Simulation summary

Calculations on the recoil ejection of F from the surface of (100) surface of aluminum, initially bare, with 12.6 fluorine atoms added per square nanometer (kick along the outward normal to the F atom, which has 2 F-Al bonds to the surface and is outermost, 1.27 nm² cell at 0 K) with PBEsol on r2SCAN geometries (remark: the same calculation in r2SCAN missed its lab check on differences between elements' cohesive energies) yield a frozen-atom removal energy (to take neutral F far away with every atom frozen) of 8.05 eV.
Calculations on the recoil ejection of N from the surface of initially bare Cu(111), then modified (added N: 6.1 per nm²) (kick along the outward normal to the N atom, which has 4 N-Cu bonds to the surface and lies 0.16 Å below the highest atom, 0.66 nm² cell at 0 K) with RPBE on r2SCAN geometries (remark: the same calculation in r2SCAN missed its lab check on differences between elements' cohesive energies) yield a frozen-atom removal energy (to take neutral N far away with every atom frozen) of 4.83 eV.